Simulation summary

InI3 (No. 59); r2SCAN+rVV10; net magnetic moment μ 0.00 μB/atom
IrFeAgBaO6 (No. 146); r2SCAN+U; net magnetic moment μ 0.00 μB/atom